Simulation summary

Formula	Space group	System	Method	Remark	Total spin moment ms of the cell [μ_B]	Maximum site-projected spin moment [μ_B]
AgAlS2	P3m1, trigonal	P incorporated on the S sublattice (P_{S}) (6-fold site), P doping level: 5.56%	DFT-PBEsol	doubtful: the moment doesn't fit the electron count, so bands are partly filled on this k-mesh	0.777	0.108